Compound; Space group; System; Method; Remark; Result
CdIn₄As₄Se; R3m; holes; r²SCAN with spin–orbit coupling; The undoped crystal's own electrons and holes change the coefficient by 10 μV/K or more up to 10¹⁸ per cm³ at 300 K, up to 10¹⁹ at 600 K and up to 10²⁰ at 900 K, and the second set's often at heavier doping and lower temperature too. Those values, of which some even have their sign reversed, hang on the gap, and on giving electrons and holes the same relaxation time. r2SCAN usually makes a gap too narrow. HSE06 gives these bands a gap of 0.35 eV; maximum power factor divided by relaxation time at 900 K 28 ×10¹⁰ W/(m K² s)
BaZr₂F₁₀; C2/c; holes; HSE06 with spin–orbit coupling; The holes are so heavy that they may hop rather than move in bands, which the calculation assumes; maximum power factor divided by relaxation time at 300 K 3.4 ×10¹⁰ W/(m K² s)
ScZn₃P₃; P6₃/mmc; holes; r²SCAN with spin–orbit coupling; The undoped crystal's own electrons and holes change the coefficient by 10 μV/K or more up to 10¹⁹ per cm³ at 600 K and up to 10²⁰ at 900 K, and the second set's often at heavier doping and lower temperature too. Those values hang on the gap, and on giving electrons and holes the same relaxation time. r2SCAN usually makes a gap too narrow; "largest ratio of power factor to scattering time at 300 K with a thermopower of at least 100 μV/K in magnitude 5.3 ×10¹⁰ W/(m K² s); largest ratio of power factor to scattering time at 600 K with a thermopower of at least 100 μV/K in magnitude 13 ×10¹⁰ W/(m K² s)"
Bi₃InS₆; R3m; holes; HSE06 with spin–orbit coupling; -; "maximum power factor divided by relaxation time at 300 K 7.7 ×10¹⁰ W/(m K² s); maximum power factor divided by relaxation time at 600 K 17 ×10¹⁰ W/(m K² s); maximum power factor divided by relaxation time at 900 K 29 ×10¹⁰ W/(m K² s)"
HP2-SiS2; P21/c; holes; r²SCAN with spin–orbit coupling; -; "maximum power factor divided by relaxation time at 300 K 8.2 ×10¹⁰ W/(m K² s); maximum power factor divided by relaxation time at 600 K 10 ×10¹⁰ W/(m K² s); maximum power factor divided by relaxation time at 900 K 12 ×10¹⁰ W/(m K² s)"
PbMgF₆; R3̄; holes; HSE06 with spin–orbit coupling; The holes are so heavy that they may hop rather than move in bands, which the calculation assumes; "maximum power factor divided by relaxation time at 300 K 17 ×10¹⁰ W/(m K² s); maximum power factor divided by relaxation time at 600 K 14 ×10¹⁰ W/(m K² s); maximum power factor divided by relaxation time at 900 K 13 ×10¹⁰ W/(m K² s)"
Ba₃Nb₂O₂(PO₄)₄; P1̄; holes; HSE06 with spin–orbit coupling; -; maximum power factor divided by relaxation time at 900 K 7.8 ×10¹⁰ W/(m K² s)
ZnS; P3m1; electrons; HSE06 with spin–orbit coupling; -; "maximum power factor divided by relaxation time at 300 K 1.8 ×10¹⁰ W/(m K² s); maximum power factor divided by relaxation time at 600 K 4.7 ×10¹⁰ W/(m K² s); maximum power factor divided by relaxation time at 900 K 8.1 ×10¹⁰ W/(m K² s)"